First-principles data

crystal & space group & case & method & mean electron effective mass [m_e] \\
\hline
Li2SbPO6 & R-3, #148 & - & PBE & 0.63 \\
SnSi5C6 & Cm, #8 & -2.4% biaxial strain in the (001) plane & PBEsol & 0.37 \\